DFT results

crystal & case & method & remark & result \\
\hline
gaseous Mo(NtBu)Br & name: bromo(tert-butylimido)molybdenum & binary-encounter-Bethe (BEB) theory on Hartree-Fock orbitals with an ωB97M-V threshold & not checked against measurements; Hartree-Fock's electronic state may differ from DFT's & peak total electron-impact ionization cross section 20.6 Å²; electron energy at the peak of the ionization cross section 72 eV \\
gaseous Co(EtCp) & name: (ethylcyclopentadienyl)cobalt & binary-encounter-Bethe (BEB) theory on Hartree-Fock orbitals with an ωB97M-V threshold & not checked against measurements; Hartree-Fock's electronic state may differ from DFT's & peak total electron-impact ionization cross section 18.1 Å²; electron energy at the peak of the ionization cross section 76 eV \\
gaseous TaCl4(NH2) & name: amidotetrachlorotantalum & binary-encounter-Bethe (BEB) theory on Hartree-Fock orbitals with an ωB97M-V threshold & not checked against measurements; Hartree-Fock's electronic state may differ from DFT's & peak total electron-impact ionization cross section 17.9 Å²; electron energy at the peak of the ionization cross section 74 eV \\
gaseous c-C5F8 & name: octafluorocyclopentene & binary-encounter-Bethe (BEB) theory on Hartree-Fock orbitals with an ωB97M-V threshold & - & peak total electron-impact ionization cross section 13.5 Å² \\
gaseous HfHF3 & name: trifluorohydridohafnium & binary-encounter-Bethe (BEB) theory on Hartree-Fock orbitals with an ωB97M-V threshold & not checked against measurements; Hartree-Fock's electronic state may differ from DFT's & peak total electron-impact ionization cross section 6.45 Å²; electron energy at the peak of the ionization cross section 110 eV \\
gaseous BMe2(NSi2H6) & name: (disilylamino)dimethylborane & binary-encounter-Bethe (BEB) theory on Hartree-Fock orbitals with an ωB97M-V threshold & not checked against measurements & peak total electron-impact ionization cross section 17.2 Å²; electron energy at the peak of the ionization cross section 70 eV \\
gaseous SiFClI2 & name: chlorofluorodiiodosilane & binary-encounter-Bethe (BEB) theory on Hartree-Fock orbitals with an ωB97M-V threshold & not checked against measurements & peak total electron-impact ionization cross section 15.7 Å²; electron energy at the peak of the ionization cross section 64 eV \\
gaseous NHMe & name: methylaminyl radical & binary-encounter-Bethe (BEB) theory on Hartree-Fock orbitals with an ωB97M-V threshold & its ionization threshold is unsure & peak total electron-impact ionization cross section 4.96 Å² \\
gaseous RuHCl & name: chlorohydridoruthenium & binary-encounter-Bethe (BEB) theory on Hartree-Fock orbitals with an ωB97M-V threshold & not checked against measurements; Hartree-Fock's electronic state may differ from DFT's; a ground state's spin is unsure & peak total electron-impact ionization cross section 8.30 Å²; electron energy at the peak of the ionization cross section 72 eV \\
gaseous Ga(NMe2)2 & name: bis(dimethylamido)gallium & binary-encounter-Bethe (BEB) theory on Hartree-Fock orbitals with an ωB97M-V threshold & not checked against measurements & peak total electron-impact ionization cross section 18.5 Å²; electron energy at the peak of the ionization cross section 76 eV \\
gaseous BCl2(SMe) & name: dichloro(methanethiolato)borane & binary-encounter-Bethe (BEB) theory on Hartree-Fock orbitals with an ωB97M-V threshold & not checked against measurements & peak total electron-impact ionization cross section 13.8 Å²; electron energy at the peak of the ionization cross section 70 eV \\
gaseous InClI & name: chloroiodoindium & binary-encounter-Bethe (BEB) theory on Hartree-Fock orbitals with an ωB97M-V threshold & not checked against measurements & peak total electron-impact ionization cross section 12.2 Å²; electron energy at the peak of the ionization cross section 62 eV \\
gaseous AuS & name: gold monosulfide & binary-encounter-Bethe (BEB) theory on Hartree-Fock orbitals with an ωB97M-V threshold & not checked against measurements; Hartree-Fock's electronic state may differ from DFT's & peak total electron-impact ionization cross section 9.54 Å²; electron energy at the peak of the ionization cross section 68 eV \\
gaseous BCl2(NCO) & name: dichloro(isocyanato)borane & binary-encounter-Bethe (BEB) theory on Hartree-Fock orbitals with an ωB97M-V threshold & not checked against measurements & peak total electron-impact ionization cross section 11.1 Å²; electron energy at the peak of the ionization cross section 82 eV \\
gaseous GeH2(iPr) & name: dihydrido(isopropyl)germanium & binary-encounter-Bethe (BEB) theory on Hartree-Fock orbitals with an ωB97M-V threshold & not checked against measurements & peak total electron-impact ionization cross section 12.5 Å²; electron energy at the peak of the ionization cross section 67 eV \\
gaseous Hacnac & name: 4-methylamino-3-penten-2-one & binary-encounter-Bethe (BEB) theory on Hartree-Fock orbitals with an ωB97M-V threshold & - & peak total electron-impact ionization cross section 17.6 Å² \\
gaseous GeEtCl2 & name: dichloro(ethyl)germanium & binary-encounter-Bethe (BEB) theory on Hartree-Fock orbitals with an ωB97M-V threshold & not checked against measurements & peak total electron-impact ionization cross section 14.7 Å²; electron energy at the peak of the ionization cross section 70 eV \\
gaseous SnCl3(NEt2) & name: trichloro(diethylamido)tin & binary-encounter-Bethe (BEB) theory on Hartree-Fock orbitals with an ωB97M-V threshold & not checked against measurements & peak total electron-impact ionization cross section 24.3 Å²; electron energy at the peak of the ionization cross section 74 eV \\
gaseous Ge(OH)3 & name: trihydroxogermanium & binary-encounter-Bethe (BEB) theory on Hartree-Fock orbitals with an ωB97M-V threshold & not checked against measurements & peak total electron-impact ionization cross section 7.94 Å²; electron energy at the peak of the ionization cross section 90 eV \\
gaseous CFCl3 & name: trichlorofluoromethane & binary-encounter-Bethe (BEB) theory on Hartree-Fock orbitals with an ωB97M-V threshold & - & peak total electron-impact ionization cross section 11.0 Å² \\
gaseous InOCl & name: chlorooxoindium & binary-encounter-Bethe (BEB) theory on Hartree-Fock orbitals with an ωB97M-V threshold & not checked against measurements & peak total electron-impact ionization cross section 8.86 Å²; electron energy at the peak of the ionization cross section 80 eV \\
gaseous GeCl2(NMe2)2 & name: dichlorobis(dimethylamino)germane & binary-encounter-Bethe (BEB) theory on Hartree-Fock orbitals with an ωB97M-V threshold & not checked against measurements & peak total electron-impact ionization cross section 23.7 Å²; electron energy at the peak of the ionization cross section 75 eV \\
gaseous GaI & name: gallium monoiodide & binary-encounter-Bethe (BEB) theory on Hartree-Fock orbitals with an ωB97M-V threshold & not checked against measurements & peak total electron-impact ionization cross section 9.06 Å²; electron energy at the peak of the ionization cross section 53 eV \\
gaseous AlMe2(OH2) & name: aquadimethylaluminium & binary-encounter-Bethe (BEB) theory on Hartree-Fock orbitals with an ωB97M-V threshold & not checked against measurements & peak total electron-impact ionization cross section 12.4 Å²; electron energy at the peak of the ionization cross section 64 eV \\